ωB97X-D3(BJ) predicts that gaseous InCpCl2 (name: dichloro(cyclopentadienyl)indium) has a greatest angle between the In–Cl and In–Cp vectors of 142 °.